DFT-r2SCAN gives intermetallic TaPt2(110) (space group I4/mmm) (7.2 Å film) a work function φ of 4.9 eV.

GW (G0W0@r2SCAN) gives neutral interstitial Cr (Cr_i) in KCrC4H4O10 (space group C2/m) (40-atom cell) a calculated largest energy gap near the Fermi level of 3.335 eV and a calculated gap between the highest occupied and lowest unoccupied levels of 3.335 eV.

PET-MAD-S 1.6+D3(BJ) (machine-learned potential) predicts that BiSb5SeTe8 (space group Cm) has a bulk modulus B0 of 27 GPa.

LAK gives IrAsTe(001) (space group P21/c) (9.3 Å film) a CBM depth below vacuum of 4.5 eV.

MACE-MPA-0 (machine-learned potential) predicts that ramsdellite TiO2(100) (space group Pnma) (9.4 Å film) has a surface formation energy of 0.3 J m⁻². In experiments on TiO2 (rutile, P42/mnm), the mean surface energy is 2.2 J/m² (anhydrous surface).

DFT (LDA) gives a Zn-for-In substitution (Zn_In) (site 1 of 2) in Cu2HgIn2S5 (copper mercury indium sulfide) (space group P1) (1 in 8) a calculated gap between the highest occupied and lowest unoccupied levels of 0.000 eV.

GFN1-xTB (tight binding) gives Nb6SeS3 (space group Amm2) (remark: doubtful: it relaxed to a cell whose proportions differ from the given one's by over 8%) an electronic density of states near the Fermi level (within about 0.4 eV) of 1.683 states/eV per atom.

mBEEF predicts that a Cr-for-Mo substitution (Cr_Mo) in scheelite-type CaMoO4 (space group I41/a) (1 in 4) (remark: doubtful: it includes the strain energy of another functional's geometry) has a substitutional energy of 2.2 eV.

AM05 predicts that MgPd4Zn2Ga (space group P4/mmm) has an electronic density of states near the Fermi level (within about 0.4 eV) of 0.308 states/eV per atom.

DFT-HSE06 predicts that a neutral Ag-on-Cu antisite defect (Ag_Cu) in intermetallic Ba4Ag3Cu (space group Pmm2) (32-atom cell) has an electronic density of states near the Fermi level (within about 0.4 eV) of 0.626 states/eV per atom.

DFT-r2SCAN gives intermetallic Ba2SrAg(010) (space group Pnma) (5.5 Å film) a surface formation energy of 0.4 J m⁻².

DFT-r2SCAN predicts that SrCaNH (space group Imma) has a D_calc of 3.297 g/cc, a ⟨dNN⟩ of 2.524 Å, a lattice constant a of 7.345 Å, a unit cell dimension b of 7.482 Å, a length of lattice vector c of 10.46 Å and a mean separation ⟨d⟩ between strontium and its 6 closest neighbors of 2.621 Å.

DFT-PBEsol gives a (101) slab of intermetallic W2Mo (about 12 Å thick ({310} on the underlying cubic axes), with V for the outermost W) an electronic density of states near the Fermi level (within about 0.2 eV) of 0.737 states/eV per atom.

DFT-PBEsol predicts that Ir substituting for Ta in KTaO3 (space group Pm-3m) (1 in 7) has a calculated largest energy gap near the Fermi level of 1.803 eV and a calculated gap between the highest occupied and lowest unoccupied levels of 0.000 eV. Experimentally, undoped KTaO3 (cubic perovskite, Pm-3m) has a band gap of 3.57 eV (electroreflectance).

DFT-r2SCAN gives a (110) slab of intermetallic MnNi2Al3 (about 8 Å thick, with Zn for the outermost Al) (remark: doubtful) a work function φ of 4.7 eV.

optB86b-vdW predicts that the (001) face of YS2 (yttrium sulfide) (space group P21/c) (7.7 Å film) (remark: doubtful: it includes the strain energy of another functional's geometry) has a surface formation energy of 0.9 J m⁻².

DFT-r2SCAN predicts that LaHfSbO6 (space group P312) has an effective mass of electrons of 0.55 m_0.

DFT-r2SCAN gives intermetallic MoRh4Pt4(110) (space group I4/mmm) (11.5 Å film) a work function φ of 5.1 eV.

mBEEF predicts that YGaF6 (yttrium gallium fluoride) (space group Fm-3m) has an effective mass of electrons of 0.62 m_0.

DFT-HSE06 predicts that intermetallic ScRu2Bi(110) (space group Fm-3m) (6.8 Å film) has an electronic density of states near the Fermi level (within about 0.2 eV) of 0.540 states/eV per atom.

DFT-r2SCAN gives intermetallic FePd3Au(001) (space group C2/c) (6.7 Å film) a surface formation energy of 1.4 J m⁻².

MGGAC predicts that a sheet of NiTeS (space group P3m1) (2 layers) has a calculated Eg of 0.0 eV.

DFT-HSE06 gives a Se-for-Zn substitution (Se_Zn) in ZnAl2O4 spinel (space group Fd-3m) (25% Se) a calculated largest energy gap near the Fermi level of 3.320 eV and a calculated gap between the highest occupied and lowest unoccupied levels of 3.320 eV.

vdW-DF-cx predicts that the (010) face of YHf5N6 (yttrium hafnium nitride) (space group C2/m) (14.5 Å film) (remark: doubtful: it includes the strain energy of another functional's geometry) has a surface formation energy of 3.5 J m⁻².